Calculated properties

Cu2ZnZrSe4 in I-42m; GGA-PBEsol; computed minimum direct band gap: 0.778 eV
MgZn2Te3 in Imm2; GGA-PBEsol; computed minimum direct band gap: 1.516 eV
hexagonal SnCuY3S7 in P63, +2% (0001) biaxial strain; r²SCAN+D3(BJ)-ATM; computed minimum direct band gap: 2.026 eV
tetragonal TaCs2OI4Br in I4mm; HSE; computed minimum direct band gap: 2.141 eV
Sr4SSe3 in P4/mmm; DSH; computed minimum direct band gap: 3.918 eV
tetragonal ZnCdMg2O4 in P-4m2, uniaxial strain ∥ [001]: -0.5%; r²SCAN+D3(BJ)-ATM; computed minimum direct band gap: 1.856 eV
rhombohedral InScS2 in R-3m; MS-PBEl; computed minimum direct band gap: 1.677 eV
cubic RhSrKH6 in F-43m, +3% (110) biaxial strain; HSE; computed minimum direct band gap: 4.349 eV
monoclinic Pb2La2S3OCl2 in Pm; B3LYP; computed minimum direct band gap: 3.064 eV
trigonal GaNaS2 in P-3m1, in the NaInS2 lattice; vdW-DF-C09; computed minimum direct band gap: 1.530 eV
tetragonal SnHgAg2S4 in I-42m; HSE; computed minimum direct band gap: 1.043 eV [measured: SnHgAg2S4 (wurtzite-stannite, Pmn21): band gap 1.32 eV]
rhombohedral InLaF6 in R-3; GGA-PBEsol; computed minimum direct band gap: 6.168 eV